Simulation summary

1. amorphous InGaZnO4, O atom (bonded to 1 In, 1 Ga and 1 Zn; to 2 In, 1 Ga and 1 Zn without the defect; 3.00 Å from the defect) at an O vacancy (charge +2; the missing O was bonded to 3 In and 1 Ga; nearest metals In at 2.2 Å, Ga at 2.2 Å, In at 2.4 Å, In at 2.9 Å and Zn at 3.5 Å): HSE06 on r²SCAN geometries (remark: such values missed their lab check; a learned potential made the glass) quadrupole coupling C_Q of ¹⁷O 5.33 MHz
2. amorphous In-Ga-Zn-O (In:Ga:Zn = 2:1:2), O atom (bonded to 2 In and 2 Zn; 2.45 Å from the defect) at an O vacancy holding one H (charge -1; as H on metal; the missing O was bonded to 3 In and 1 Ga; nearest metals Ga at 1.6 Å, In at 2.2 Å, In at 2.4 Å, In at 2.5 Å and Ga at 3.4 Å): HSE06 on r²SCAN geometries (remark: such values missed their lab check; a learned potential made the glass; the structure isn't a minimum in HSE06; it may ionize in a larger cell; metals trap two of the electrons, and in HSE06 such forms are almost never as stable as charge +1) quadrupole coupling C_Q of ¹⁷O 2.36 MHz
3. amorphous In-Ga-Zn-O (In:Ga:Zn = 10:1:1), O atom (bonded to 4 In; 3.32 Å from the defect) at interstitial H (charge -1; as H on metal; nearest metals In at 1.7 Å, In at 2.2 Å, Zn at 2.3 Å, Zn at 3.4 Å and In at 3.5 Å): HSE06 on r²SCAN geometries (remark: such values missed their lab check; a learned potential made the glass; usually not the lowest form at this charge; includes a lasting rearrangement of the glass) quadrupole coupling C_Q of ¹⁷O -1.69 MHz
4. amorphous In-Ga oxide (In:Ga = 3:1), O atom (bonded to 4 In; to 3 In without the defect; 2.84 Å from the defect) at interstitial H (charge -1; as H on metal; nearest metals In at 1.8 Å, In at 2.0 Å, Ga at 2.4 Å, In at 2.9 Å and In at 3.5 Å): HSE06 on r²SCAN geometries (remark: such values missed their lab check; a learned potential made the glass; usually not the lowest form at this charge; includes a lasting rearrangement of the glass; the sign means little, as η is near 1) quadrupole coupling C_Q of ¹⁷O -1.53 MHz
5. amorphous In-Ga-Zn-O (In:Ga:Zn = 2:1:1), O atom (bonded to 1 In and 2 Ga; 3.80 Å from the defect) at an O vacancy holding one H (charge -1; as H on metal; the missing O was bonded to 1 In, 1 Ga and 1 Zn; nearest metals In at 2.2 Å, In at 2.6 Å, Ga at 3.3 Å, Zn at 3.6 Å and Ga at 3.8 Å): DFT (r2SCAN) (remark: such values missed their lab check; a learned potential made the glass; it may ionize in a larger cell; metals trap two of the electrons, and in HSE06 such forms are almost never as stable as charge +1; includes a lasting rearrangement of the glass) quadrupole coupling C_Q of ¹⁷O 5.86 MHz, field-gradient asymmetry η 0.25
6. amorphous In-Ga-Zn-O (In:Ga:Zn = 1:2:1), O atom (bonded to 1 In, 1 Ga and 1 Zn at 1.85 to 2.15 Å), quenched structure 1, no defects: DFT (r2SCAN) (remark: such values missed their lab check; a learned potential made the glass) quadrupole coupling C_Q of ¹⁷O 5.83 MHz, field-gradient asymmetry η 0.23
7. amorphous In-Ga-Zn-O (In:Ga:Zn = 2:2:1), O atom (bonded to 3 In and 1 Ga; to 2 In and 1 Ga without the defect; 2.52 Å from the defect) at interstitial H (charge -1; as H on metal; nearest metals In at 1.9 Å, In at 2.0 Å, Zn at 2.5 Å, Ga at 2.7 Å and Zn at 3.1 Å): LAK on r²SCAN geometries (remark: such values missed their lab check; a learned potential made the glass; usually not the lowest form at this charge; includes a lasting rearrangement of the glass) quadrupole coupling C_Q of ¹⁷O 3.62 MHz
8. amorphous In-Ga oxide (In:Ga = 1:2), O atom (bonded to 1 In and 2 Ga; 3.47 Å from the defect) at interstitial H (charge +1; as a hydroxyl; nearest metals Ga at 2.5 Å, Ga at 2.6 Å, In at 2.7 Å, Ga at 2.7 Å and In at 2.9 Å): HSE06 on r²SCAN geometries (remark: such values missed their lab check; a learned potential made the glass; includes a lasting rearrangement of the glass) quadrupole coupling C_Q of ¹⁷O 4.35 MHz
9. amorphous In-Ga-Zn oxide (In:Ga:Zn = 4:1:1), O atom (bonded to 3 In and 1 Ga; 3.53 Å from the defect) at an O vacancy (charge +2; the missing O was bonded to 3 In and 1 Ga; nearest metals Ga at 1.6 Å, In at 2.1 Å, In at 2.5 Å, In at 2.8 Å and In at 3.3 Å): HSE06 on r²SCAN geometries (remark: such values missed their lab check; a learned potential made the glass; the sign means little, as η is near 1) quadrupole coupling C_Q of ¹⁷O 1.57 MHz
10. amorphous In-Ga-Zn-O (In:Ga:Zn = 4:2:3), O atom (bonded to 3 In and 1 Zn at 1.94 to 2.35 Å), quenched structure 6, no defects: LAK on r²SCAN geometries (remark: such values missed their lab check; a learned potential made the glass) quadrupole coupling C_Q of ¹⁷O 0.99 MHz
11. amorphous In-Ga-Zn-O (In:Ga:Zn = 2:3:1), O atom (bonded to 2 In and 1 Ga; 3.23 Å from the defect) at interstitial H (charge -1; as a hydroxyl; nearest metals Zn at 2.4 Å, In at 2.5 Å, In at 2.5 Å, In at 2.6 Å and In at 2.9 Å): DFT (r2SCAN) (remark: such values missed their lab check; a learned potential made the glass; metals trap two of the electrons, and in HSE06 such forms are almost never as stable as charge +1; includes a lasting rearrangement of the glass) quadrupole coupling C_Q of ¹⁷O 4.78 MHz, field-gradient asymmetry η 0.41
12. amorphous gallium zinc oxide with an atomic Ga:Zn ratio of 5:1, O atom (bonded to 3 Ga; 3.40 Å from the defect) at interstitial H (charge -1; as H on metal; nearest metals Ga at 1.5 Å, Ga at 2.0 Å, Ga at 3.2 Å, Zn at 3.3 Å and Ga at 3.6 Å): DFT (r2SCAN) (remark: such values missed their lab check; a learned potential made the glass; usually not the lowest form at this charge; includes a lasting rearrangement of the glass) quadrupole coupling C_Q of ¹⁷O 3.93 MHz, field-gradient asymmetry η 0.43